| Formula | System | Method | Remark | Mean absolute ¹⁷O quadrupolar coupling constant C_Q over all sites [MHz] | Mean absolute ¹⁷O quadrupolar coupling constant C_Q over the 50 sites coordinated by 3 metal atoms [MHz] | Mean absolute ¹⁷O quadrupolar coupling constant C_Q over the 45 sites coordinated by 4 metal atoms [MHz] |
|---|---|---|---|---|---|---|
| amorphous InGaZnO4 cooled from the melt at 3 K/ps | 96 O atoms, quenched, defect-free, sample ID 5 | LAK on r²SCAN geometries | such values missed their lab check; a learned potential made the glass | 3.51 | 4.23 | 2.75 |